Computed values

[rev-vdW-DF2+U] AlAs2Ga5Sb4 (Pmm2, orthorhombic): theoretical HOMO-LUMO gap = 0.082 eV
[DFT-HSE06] HfRu3Zr2 (P-3m1, trigonal), (10-10) surface plane, 3.9 Å film: theoretical bandgap energy = 0.00 eV
[MGGAC] BiPdSe (P2_13, cubic), (001) surface plane, 9.6 Å film: density of states within about 0.2 eV of the Fermi energy = 0.476 states/eV per atom
[DFT-r2SCAN] Cu5Ni (Amm2, orthorhombic), (010) surface plane, 3.8 Å film: surface energy = 1.92 J m⁻²